Calculated properties

BCaPd2Pt in P4mm by r²SCAN → Bader partial charge averaged over Ca sites 1.42 e, Bader partial charge averaged over Pd sites -0.34 e, Bader partial charge averaged over Pt sites -0.96 e, Bader partial charge averaged over B sites 0.22 e
BiCl6MnNa in P-31c by r2SCAN+U+rVV10 → Bader partial charge averaged over Na sites 0.89 e, Bader partial charge averaged over Bi sites 1.77 e, Bader partial charge averaged over Mn sites 1.46 e, Bader partial charge averaged over Cl sites -0.69 e
Al3YZn in I4mm by r²SCAN → Bader partial charge averaged over Y sites 1.59 e, Bader partial charge averaged over Zn sites -2.19 e, Bader partial charge averaged over Al sites 0.20 e
CoI4K2 in P21/m by r2SCAN+U+rVV10 → Bader partial charge averaged over K sites 0.84 e, Bader partial charge averaged over Co sites 0.88 e, Bader partial charge averaged over I sites -0.64 e
B2Ir2La in Fddd by r²SCAN → Bader partial charge averaged over La sites 1.65 e, Bader partial charge averaged over Ir sites -0.85 e, Bader partial charge averaged over B sites 0.03 e
Co3La3Sb in P21/m by r²SCAN → Bader partial charge averaged over La sites 1.23 e, Bader partial charge averaged over Co sites -0.66 e, Bader partial charge averaged over Sb sites -1.74 e
BeH4KRb in Cmcm by r²SCAN → Bader partial charge averaged over Rb sites 0.82 e, Bader partial charge averaged over K sites 0.83 e, Bader partial charge averaged over Be sites 1.61 e, Bader partial charge averaged over H sites -0.81 e
Co5PtS8 in F-43m by r²SCAN → Bader partial charge averaged over Co sites 0.78 e, Bader partial charge averaged over Pt sites 0.19 e, Bader partial charge averaged over S sites -0.51 e
Pt2Si2SrZn in P-3m1 by r²SCAN → Bader partial charge averaged over Sr sites 1.44 e, Bader partial charge averaged over Pt sites -1.64 e, Bader partial charge averaged over Zn sites 0.62 e, Bader partial charge averaged over Si sites 0.61 e
Sc4Pd2CuZn in R-3m by r²SCAN → Bader partial charge averaged over Sc sites 1.54 e, Bader partial charge averaged over Pd sites -1.92 e, Bader partial charge averaged over Cu sites -1.29 e, Bader partial charge averaged over Zn sites -1.06 e
Br2Cl5Cu2Tl3 in I4/mmm by r2SCAN+U+rVV10 → Bader partial charge averaged over Tl sites 0.76 e, Bader partial charge averaged over Cu sites 0.91 e, Bader partial charge averaged over Br sites -0.54 e, Bader partial charge averaged over Cl sites -0.60 e
SeTe5Zr4 in C2/m by r2SCAN+rVV10 → Bader partial charge averaged over Zr sites 1.63 e, Bader partial charge averaged over Te sites -0.95 e, Bader partial charge averaged over Se sites -1.73 e
Li2C6H4O8S2·2H2O in P-1 by r2SCAN+rVV10 → Bader partial charge averaged over Li sites 0.91 e, Bader partial charge averaged over H sites 0.51 e, Bader partial charge averaged over C sites 0.15 e, Bader partial charge averaged over O sites -1.36 e, Bader partial charge averaged over S sites 3.41 e
B2CrF8In in C2/m by r2SCAN+U → Bader partial charge averaged over In sites 0.76 e, Bader partial charge averaged over Cr sites 1.09 e, Bader partial charge averaged over B sites 2.52 e, Bader partial charge averaged over F sites -0.86 e
Pd9Sb3Y2 in C2/c by r²SCAN → Bader partial charge averaged over Y sites 1.83 e, Bader partial charge averaged over Pd sites -0.52 e, Bader partial charge averaged over Sb sites 0.34 e
HfZrNi in Cm by r²SCAN → Bader partial charge averaged over Hf sites 0.73 e, Bader partial charge averaged over Zr sites 0.92 e, Bader partial charge averaged over Ni sites -1.65 e
C13H9BCl3N in P-1 by r2SCAN+rVV10 → Bader partial charge averaged over C sites 0.06 e, Bader partial charge averaged over H sites 0.09 e, Bader partial charge averaged over B sites 2.10 e, Bader partial charge averaged over N sites -1.51 e, Bader partial charge averaged over Cl sites -0.72 e
lithium periodate in P21/c by r²SCAN → Bader partial charge averaged over Li sites 0.92 e, Bader partial charge averaged over I sites 3.44 e, Bader partial charge averaged over O sites -1.09 e
AgMg2Pd3 in Cmmm by r²SCAN → Bader partial charge averaged over Mg sites 1.59 e, Bader partial charge averaged over Pd sites -0.99 e, Bader partial charge averaged over Ag sites -0.21 e
GeIrRhTi in I-4m2 by r²SCAN → Bader partial charge averaged over Ti sites 1.53 e, Bader partial charge averaged over Rh sites -0.61 e, Bader partial charge averaged over Ir sites -1.10 e, Bader partial charge averaged over Ge sites 0.18 e
GaSr in Pnma by r²SCAN → Bader partial charge averaged over Sr sites 1.30 e, Bader partial charge averaged over Ga sites -1.30 e
GeIrTe in P21 by r²SCAN → Bader partial charge averaged over Ge sites 0.48 e, Bader partial charge averaged over Ir sites -0.62 e, Bader partial charge averaged over Te sites 0.14 e
Y5C2I9 in P21/c by r2SCAN+rVV10 → Bader partial charge averaged over Y sites 1.86 e, Bader partial charge averaged over C sites -1.54 e, Bader partial charge averaged over I sites -0.69 e
C14H18N4O2 in P-1 by r2SCAN+rVV10 → Bader partial charge averaged over C sites 0.29 e, Bader partial charge averaged over H sites 0.21 e, Bader partial charge averaged over O sites -1.29 e, Bader partial charge averaged over N sites -1.32 e
BaNi6P2 in P4/mmm by r²SCAN → Bader partial charge averaged over Ba sites 1.32 e, Bader partial charge averaged over Ni sites 0.03 e, Bader partial charge averaged over P sites -0.75 e
CNb3Zn3 in Fd-3m by r²SCAN → Bader partial charge averaged over Nb sites 1.06 e, Bader partial charge averaged over Zn sites -0.39 e, Bader partial charge averaged over C sites -1.98 e
Br6CsPuTl2 in P21/c by r2SCAN+U → Bader partial charge averaged over Cs sites 0.87 e, Bader partial charge averaged over Tl sites 0.71 e, Bader partial charge averaged over Pu sites 1.95 e, Bader partial charge averaged over Br sites -0.71 e
Ga2Ni4YZr in P-6m2 by r²SCAN → Bader partial charge averaged over Y sites 1.67 e, Bader partial charge averaged over Zr sites 1.64 e, Bader partial charge averaged over Ni sites -0.80 e, Bader partial charge averaged over Ga sites -0.06 e
Ni2PZn in Pnma by r²SCAN → Bader partial charge averaged over Ni sites 0.01 e, Bader partial charge averaged over Zn sites 0.48 e, Bader partial charge averaged over P sites -0.49 e
Ga2Ir2RhSnY3 in Amm2 by r²SCAN → Bader partial charge averaged over Y sites 1.70 e, Bader partial charge averaged over Rh sites -1.31 e, Bader partial charge averaged over Ir sites -1.88 e, Bader partial charge averaged over Ga sites -0.01 e, Bader partial charge averaged over Sn sites 0.00 e
InSe2 in Cmcm by r²SCAN → Bader partial charge averaged over In sites 1.23 e, Bader partial charge averaged over Se sites -0.61 e
Ir2Mo4Rh3 in C2/m by r²SCAN → Bader partial charge averaged over Mo sites 0.80 e, Bader partial charge averaged over Rh sites -0.48 e, Bader partial charge averaged over Ir sites -0.87 e